DFT results

crystal, space group, method, remark, theoretical band gap [eV]
Cd2PdCl8, C2/m, r2SCAN+rVV10, -, 1.49
hexagonal TaIrGa, "P-6m2, #187", DFT (r2SCAN), -, 0.00
Ta2NbAl, P4/mmm, DFT (r2SCAN), -, 0.00
KTl3Be2F8, P-3m1, hybrid DFT (HSE06), -, 5.66
FeRu2(CO)6Cl6·8H2O, P-1, hybrid DFT (HSE06), -, 2.78
tetragonal Sm2CdGe2, "P4/mbm, #127", DFT (r2SCAN), 4f levels left out, 0.00
monoclinic K5O2Cl2, "C2/m, #12", r2SCAN+rVV10, -, 0.00
orthorhombic BeGeAsP, "I2_12_12_1, #24", hybrid DFT (HSE06), -, 1.39
Ca2LaAgTe4, P2/m, r2SCAN+rVV10, -, 0.91
orthorhombic GaCl2F, "Pnna, #52", hybrid DFT (HSE06), -, 5.37
monoclinic Pb2ZnO2Br2, "C2/m, #12", hybrid DFT (HSE06), -, 3.20
monoclinic Na2NpO2Br4, "C2/m, #12", hybrid DFT (HSE06), -, 2.64
tetragonal Li2Sc2NiPdPb2, "P-4m2, #115", hybrid DFT (HSE06), -, 0.33
orthorhombic GdAcO3, "Pnma, #62", hybrid DFT (HSE06), -, 5.58
tetragonal CsSrBr2Cl, "P4/mbm, #127", r2SCAN+rVV10, -, 5.27
trigonal CrAm6Si2S14, "P3, #143", hybrid DFT (HSE06), -, 0.12